## LiFeHfZrO6 (R3)
PBEsol results
heat of formation: -2.69 eV/atom